{"formula": "Rb₂LiMoF₆", "sg": "#225", "xc": "r2SCAN", "remark": "without LO-TO splitting", "top zone-centre optical mode [cm⁻¹]": 521}
{"formula": "MnCuGa", "sg": "#194", "xc": "r2SCAN", "remark": "doubtful; without LO-TO splitting", "top zone-centre optical mode [cm⁻¹]": 276}